Computed values

According to PBEsol on rescaled r²SCAN geometries, cleavage through a sheet of In on Al sites in the (111) plane of Al in Fm-3m (3.63 In per nm² or 1 per 4 primitive cells of the plane, neutral cell, cut between atomic planes 2.30 Å apart) (remark: not checked against measurements) has a rigid ΔW_sep per In atom (doped minus pure crystal) of -0.53 eV, an ideal cleavage strength (rigid separation, estimated at the opening where the r2SCAN stress peaks) of 10.0 GPa and a relative change in peak traction compared with the pure crystal, estimated at the r2SCAN peak opening of -17.5 %. According to PBEsol on rescaled r²SCAN geometries, (10-10) cleavage with In replacing Al atoms at the fracture plane in aluminium nitride in No. 186 (wurtzite phase, In areal density 1.62 nm⁻², i.e. 1 per 4 in-plane primitive cells, no net charge, cleavage between atomic layers separated by 1.79 Å, mixed Al/N termination on each side) (remark: not checked against measurements) has a rigid ΔW_sep per In atom (doped minus pure crystal) of -0.84 eV, an ideal cleavage strength (rigid separation, estimated at the opening where the r2SCAN stress peaks) of 40.9 GPa and a relative change in peak traction compared with the pure crystal, estimated at the r2SCAN peak opening of -2.8 %. At the r2SCAN meta-GGA level, (100) cleavage with In replacing Si atoms at the fracture plane in elemental silicon in No. 227 (In coverage 1.69 atoms nm⁻² or 1 per 4 primitive 1×1 cells, no net cell charge, cleavage through a 1.36 Å interlayer gap) (remark: not checked against measurements) shows a rigid ΔW_sep per In atom (doped minus pure crystal) of -2.27 eV, a σ_max of the rigid traction–separation curve of 28.5 GPa and a relative change in cohesive strength (peak traction) vs. the pure crystal of -15.6 %. At the r2SCAN meta-GGA level, (111) cleavage with In replacing Au atoms at the fracture plane in gold in No. 225 (In coverage 3.39 atoms nm⁻² or 1 per 4 primitive 1×1 cells, no net cell charge, cleavage through a 2.38 Å interlayer gap) (remark: not checked against measurements) shows a rigid ΔW_sep per In atom (doped minus pure crystal) of -0.55 eV, a σ_max of the rigid traction–separation curve of 10.5 GPa and a relative change in cohesive strength (peak traction) vs. the pure crystal of -19.0 %.